Computed values

Compound & Case & Functional & Remark & Al 2p3/2 CLS relative to the substrate component [eV] \\
\hline
bare α-Al2O3(0001) & surface Al atom (bonded to 6 O; 0.7 Å below the adsorbate-free surface's top heavy atom) beside the adsorbed product of the step SiMe2(NMe2)2 → SiMe2(NMe2)* + NMe2*, coverage 0.73 per nm² & PBEsol ΔSCF on r²SCAN+rVV10 geometries & its lab check passed, but had no case like this; the product may have lower forms & 0.18 \\